FeIr2Ge4 in C2/m was studied in r2SCAN + SOC, where its magnetocrystalline anisotropy energy per unit volume equals 0.20 MJ/m³ and its MCA energy equals 0.15 meV per magnetic atom.
Y2CoRhZn in Imm2 was studied in r2SCAN + SOC, where its magnetocrystalline anisotropy energy per unit volume equals 0.099 MJ/m³ and its MCA energy equals 0.059 meV per magnetic atom.
Within r2SCAN + SOC, W2Co3Si in P63/mmc is found to have a magnetocrystalline anisotropy energy per unit volume of -3.00 MJ/m³ and a MCA energy of -0.44 meV per magnetic atom.
TiCrIrAl in F-43m was studied in r2SCAN + SOC, where its magnetocrystalline anisotropy energy per unit volume equals -0.28 MJ/m³ and its MCA energy equals -0.098 meV per magnetic atom.
Within r2SCAN + SOC, HfCrGa5 in P4/mmm is found to have a magnetocrystalline anisotropy energy per unit volume of -0.57 MJ/m³ and a MCA energy of -0.42 meV per magnetic atom.
Within r2SCAN + SOC, Pd15PtCu4 in P4/mmm is found to have a magnetocrystalline anisotropy energy per unit volume of -0.44 MJ/m³ and a MCA energy of -0.11 meV per magnetic atom.
Within r2SCAN + SOC, Mn2Cu4InSn in R-3m is found to have a magnetocrystalline anisotropy energy per unit volume of 0.011 MJ/m³ and a MCA energy of 0.0042 meV per magnetic atom.
Within r2SCAN + SOC, CoNiCuGa in F-43m is found to have a magnetocrystalline anisotropy energy per unit volume of 0.093 MJ/m³ and a MCA energy of 0.027 meV per magnetic atom.
Within r2SCAN + SOC, LaMg3Ni8 in R3m is found to have a magnetocrystalline anisotropy energy per unit volume of -0.036 MJ/m³ and a MCA energy of -0.0052 meV per magnetic atom.
Within r2SCAN + SOC, Co2PdPt8 in C2/m is found to have a magnetocrystalline anisotropy energy per unit volume of 4.71 MJ/m³, a MCA energy of 2.4 meV per magnetic atom, an anisotropy field of 25 T, a magnetic hardness parameter √(K/(μ₀M_s²)) of 5.22 and an upper bound on (BH)_max of 43 kJ/m³.
Ta3NbFe8 in R3m was studied in r2SCAN + SOC, where its magnetocrystalline anisotropy energy per unit volume equals 0.093 MJ/m³ and its MCA energy equals 0.012 meV per magnetic atom.
FeRuIr2 in P4/mmm was studied in r2SCAN + SOC, where its magnetocrystalline anisotropy energy per unit volume equals -5.99 MJ/m³ and its MCA energy equals -2.0 meV per magnetic atom.
CoNi12Al3 in P4/mmm was studied in r2SCAN + SOC, where its magnetocrystalline anisotropy energy per unit volume equals 0.34 MJ/m³, its MCA energy equals 0.062 meV per magnetic atom, its anisotropy field equals 1.8 T, its magnetic hardness parameter √(K/(μ₀M_s²)) equals 1.35 and its upper bound on (BH)_max equals 47 kJ/m³.
AgFe(SeO4)2 in C2/m was studied in r2SCAN + SOC, where its magnetocrystalline anisotropy energy per unit volume equals 0.17 MJ/m³.
ZrFe3 in R-3m was studied in r2SCAN + SOC, where its magnetocrystalline anisotropy energy per unit volume equals -0.64 MJ/m³ and its MCA energy equals -0.076 meV per magnetic atom.
Ni4IrCu4 in I4/mmm was studied in r2SCAN + SOC, where its magnetocrystalline anisotropy energy per unit volume equals 14.5 MJ/m³, its MCA energy equals 1.9 meV per magnetic atom, its anisotropy field equals 120 T, its magnetic hardness parameter √(K/(μ₀M_s²)) equals 14.13 and its upper bound on (BH)_max equals 18 kJ/m³.
Within r2SCAN + SOC, MnPt9In2 in P4/mmm is found to have a magnetocrystalline anisotropy energy per unit volume of -0.92 MJ/m³ and a MCA energy of -1.1 meV per magnetic atom.
NbCo2Pd in P4/mmm was studied in r2SCAN + SOC, where its magnetocrystalline anisotropy energy per unit volume equals -0.38 MJ/m³ and its MCA energy equals -0.063 meV per magnetic atom.
CuInCr4S8 in F-43m was studied in r2SCAN + SOC, where its magnetocrystalline anisotropy energy per unit volume equals -0.021 MJ/m³ and its MCA energy equals -0.0082 meV per magnetic atom.
Within r2SCAN + SOC, MnPd9Ga2 in P4/mmm is found to have a magnetocrystalline anisotropy energy per unit volume of 0.026 MJ/m³ and a MCA energy of 0.028 meV per magnetic atom.
Within r2SCAN + SOC, Fe6Co in C2/m is found to have a magnetocrystalline anisotropy energy per unit volume of 0.070 MJ/m³, a MCA energy of 0.0051 meV per magnetic atom, an anisotropy field of 0.070 T, a magnetic hardness parameter √(K/(μ₀M_s²)) of 0.12 and an upper bound on (BH)_max of 137 kJ/m³.
Ti4MoCo3 in P4/mmm was studied in r2SCAN + SOC, where its magnetocrystalline anisotropy energy per unit volume equals 0.068 MJ/m³ and its MCA energy equals 0.016 meV per magnetic atom.
Within r2SCAN + SOC, Y3Co4Al4 in I-43m is found to have a magnetocrystalline anisotropy energy per unit volume of 0.064 MJ/m³ and a MCA energy of 0.019 meV per magnetic atom.
Hf2CoSi2 in P4/mbm was studied in r2SCAN + SOC, where its magnetocrystalline anisotropy energy per unit volume equals -0.48 MJ/m³ and its MCA energy equals -0.23 meV per magnetic atom.
CoNi in P4/nmm was studied in r2SCAN + SOC, where its magnetocrystalline anisotropy energy per unit volume equals -0.43 MJ/m³ and its MCA energy equals -0.028 meV per magnetic atom. Measurements on Co0.5Ni0.5 (alloy, Fm-3m) find a magnetic anisotropy constant of -0.0108 MJ/m³ (293 K, K1; composition in %).
Rb2CuCrS4 in Fddd was studied in r2SCAN + SOC, where its magnetocrystalline anisotropy energy per unit volume equals 0.0056 MJ/m³ and its MCA energy equals 0.0072 meV per magnetic atom.
Within r2SCAN + SOC, KVMo2O8 in C2/c is found to have a magnetocrystalline anisotropy energy per unit volume of 0.053 MJ/m³ and a MCA energy of 0.065 meV per magnetic atom.
C6H16Br6N4O4Re in P-1 was studied in r2SCAN + SOC, where its magnetocrystalline anisotropy energy per unit volume equals 0.13 MJ/m³ and its MCA energy equals 0.38 meV per magnetic atom.
antiperovskite Mn3RhN was studied in r2SCAN + SOC, where its magnetocrystalline anisotropy energy per unit volume equals -0.39 MJ/m³ and its MCA energy equals -0.049 meV per magnetic atom.
Ni2Pt8Cu in C2/m was studied in r2SCAN + SOC, where its magnetocrystalline anisotropy energy per unit volume equals 1.84 MJ/m³, its MCA energy equals 0.90 meV per magnetic atom, its anisotropy field equals 17 T, its magnetic hardness parameter √(K/(μ₀M_s²)) equals 5.48 and its upper bound on (BH)_max equals 15 kJ/m³.
InRuO4 in P2/c was studied in r2SCAN + SOC, where its magnetocrystalline anisotropy energy per unit volume equals 0.12 MJ/m³ and its MCA energy equals 0.052 meV per magnetic atom.
RuRhPt6 in C2/m was studied in r2SCAN + SOC, where its magnetocrystalline anisotropy energy per unit volume equals 1.29 MJ/m³, its MCA energy equals 0.48 meV per magnetic atom, its anisotropy field equals 11 T, its magnetic hardness parameter √(K/(μ₀M_s²)) equals 4.41 and its upper bound on (BH)_max equals 17 kJ/m³.